Simulation summary

According to DD-RSH-CAM, a H substitutional on O in baddeleyite-type HfO2 (on the 4e site with 3 Hf + 1 O neighbours at a mean 2.19 Å) has a H–Hf nearest-neighbour bond length for charge +1 of 2.10 Å, a H off-site displacement, q = +1 of 0.06 Å, a H–Hf nearest-neighbour bond length for charge 0 of 2.08 Å, a H off-site displacement, q = 0 of 0.13 Å, a H–Hf nearest-neighbour bond length for charge -1 of 2.01 Å and a H off-site displacement, q = -1 of 0.55 Å.

At the DD-RSH-CAM level, a H substitutional on S in CdI2-type HfS2 (remark: this charge state isn't settled) shows a H–Hf nearest-neighbour bond length for charge +1 of 2.26 Å, a H off-site displacement, q = +1 of 0.81 Å, a H–Hf nearest-neighbour bond length for charge 0 of 2.26 Å and a H off-site displacement, q = 0 of 0.84 Å.